Within r2SCAN+rVV10, monolayer BiOCl on 1T-TaSe2 is found to have a VL shift on addition of the two-dimensional layer of -0.005 eV.

Within r2SCAN, recoil-free γ-ray resonance absorption by gold-197 in tetragonal Zn₅AuAg₄ (P4/mmm) is found to have an Au quadrupole splitting of -0.25 mm/s, an Au-site Vzz of -2.34 ×10²¹ V/m² and a quadrupole asymmetry parameter for gold of 0.00.